First-principles data

With optPBE-vdW, we obtain for the (110) surface of HfZr3NbN5 [I4mm] (4.5 Å film) a work function Φ of 3.13 eV.
With DFT (LDA), we obtain for a (101̄0)-oriented surface of trigonal Cu₄Pd₇Ti [P3̄m1, #164] (7.4 Å thick film) a work function Φ of 5.25 eV.
Calculations on a (010)-oriented surface of monoclinic Pd₂AsTe [P2₁/c, #14] (6.4 Å thick film) with DFT-r2SCAN yield a work function Φ of 5.02 eV.
Calculations on the (10-10) surface of CoPt2Cu [R-3m] (7.8 Å film) with DFT-PBEsol yield a work function Φ of 5.18 eV.
With DFT-r2SCAN, we obtain for a (110)-oriented surface of tetragonal Ga₄Co₅Mn [P4/mmm, #123] (4.0 Å thick film) (remark: doubtful) a work function Φ of 4.47 eV.
Calculations on the (001) surface of Ba2Si [Pnma] (5.0 Å film) with DFT-PBEsol yield a work function Φ of 1.95 eV.
With MS-PBEl, we obtain for a (010)-oriented surface of monoclinic TaMoTiC₃ [C2/m, #12] (13.9 Å thick film) a work function Φ of 3.88 eV.
With mBEEF, we obtain for the (110) surface of MgNi2Al [P4/mmm] (6.1 Å film) a work function Φ of 4.47 eV.
With DFT-HSE06, we obtain for a (110)-oriented surface of cubic Te [Pm3̄m, #221] (11.1 Å thick film) a work function Φ of 4.83 eV. When Te (P3121) is measured, the work function is 4.73 eV (approximate, photoelectric threshold).
Calculations on a (112̄0)-oriented surface of hexagonal GaAgSc [P6₃/mmc, #194] (6.7 Å thick film) with r2SCAN+rVV10 yield a work function Φ of 4.46 eV.
Calculations on a (101̄0)-oriented surface of trigonal Al₂Pt₂LaMg [P3̄m1, #164] (11.4 Å thick film) with MGGAC yield a work function Φ of 4.38 eV.
With DFT-HSE06, we obtain for a (112̄0)-oriented surface of trigonal CrMoC [P3m1, #156] (4.4 Å thick film) a work function Φ of 3.96 eV.